First-principles data

| formula | system | functional | remark | result |
|---|---|---|---|---|
| V_O defect in amorphous InGaZnO$_{4}$ generated with a cooling rate of 3 K/ps | E$_{F}$ at CBM, ½O$_{2}$ as reference state, 168-atom structure no. 3 | DFT (r2SCAN) | a learned potential made the glass; not checked against measurements | formation energy at the most stable site (charge +2) 2.05 eV; formation energy at the most stable site (charge 0) 2.62 eV |
| an O vacancy in amorphous Ga-Zn oxide (Ga:Zn = 2:1) | 168-atom sample no. 8, Fermi level at the conduction band minimum, against ½O2 | hybrid DFT (HSE06) | a learned potential made the glass; not checked against measurements; corrected for the glass's own relaxation | formation energy at the most stable site (charge +2) 3.58 eV |
| an O vacancy in amorphous In-Ga-Zn oxide (In:Ga:Zn = 1:3:6) | 154-atom sample no. 4, Fermi level at the conduction band minimum, against ½O2 | DD-PBE0 | a learned potential made the glass; not checked against measurements; corrected for the glass's own relaxation | formation energy at the most stable site (charge +2) 3.73 eV |
| interstitial H in amorphous In-Ga-Zn-O with an In:Ga:Zn atomic ratio of 2:1:3 | E$_{F}$ at CBM, ½H$_{2}$ as reference state, 162-atom structure no. 2 | hybrid DFT (HSE06) | a learned potential made the glass; not checked against measurements | formation energy at the most stable site (charge +1) -1.29 eV; formation energy at the most stable site (charge -1, counting only the hydride at -1) 0.66 eV |
| V_O in a-In-Ga-Zn-O (In:Ga:Zn = 1:3:2) | E$_{F}$ at CBM, ½O$_{2}$ as reference state, 168-atom structure no. 2 | HISS | a learned potential made the glass; not checked against measurements | formation energy at the most stable site (charge 0) 3.04 eV |
| interstitial hydrogen in amorphous indium zinc oxide (In:Zn = 1:1) | E$_{F}$ at CBM, ½H$_{2}$ as reference state, 162-atom structure no. 1 | DFT (r2SCAN) | a learned potential made the glass; not checked against measurements | formation energy at the most stable site (charge +1) -1.32 eV; formation energy at the most stable site (charge -1, counting only the hydride at -1) 1.01 eV |
| V_O in a-In-Ga-Zn-O (In:Ga:Zn = 1:2:1) | E$_{F}$ at CBM, ½O$_{2}$ as reference state, 171-atom structure no. 2 | HISS | a learned potential made the glass; not checked against measurements | formation energy at the most stable site (charge 0) 2.88 eV |
| interstitial hydrogen in amorphous indium zinc oxide (In:Zn = 1:2) | E$_{F}$ at CBM, ½H$_{2}$ as reference state, 156-atom structure no. 5 | DFT (r2SCAN) | a learned potential made the glass; not checked against measurements | formation energy at the most stable site (charge +1) -1.45 eV; formation energy at the most stable site (charge -1, counting only the hydride at -1) 1.21 eV |
| an O vacancy in amorphous In-Ga oxide (In:Ga = 1:1) | 180-atom sample no. 4, Fermi level at the conduction band minimum, against ½O2 | HSE06 (relaxed in HSE06) | a learned potential made the glass; not checked against measurements; corrected for the glass's own relaxation | formation energy at the most stable site (charge +2) 2.14 eV |
| an O vacancy in amorphous In-Zn oxide (In:Zn = 1:3) | 153-atom sample no. 4, Fermi level at the conduction band minimum, against ½O2 | DD-PBE0 | a learned potential made the glass; not checked against measurements | formation energy at the most stable site (charge +2) 2.78 eV; formation energy at the most stable site (charge 0) 2.58 eV |
| interstitial hydrogen in amorphous indium gallium oxide (In:Ga = 1:5) | E$_{F}$ at CBM, ½H$_{2}$ as reference state, 180-atom structure no. 8 | HISS | a learned potential made the glass; not checked against measurements | formation energy at the most stable site (charge +1) -0.05 eV; formation energy at the most stable site (charge -1, counting only the hydride at -1) 0.04 eV; formation energy at the most stable site (charge -1, as a hydroxyl beside two trapped electrons) -0.46 eV |
| V_O in a-In-Ga-Zn-O (In:Ga:Zn = 1:4:1) | sample average, E$_{F}$ set to the CBM, μ = ½E(O$_{2}$) | hybrid DFT (HSE06) | a learned potential made the glass; not checked against measurements | formation energy at the most stable site (charge +2) 2.80 eV; formation energy at the most stable site (charge 0) 2.58 eV |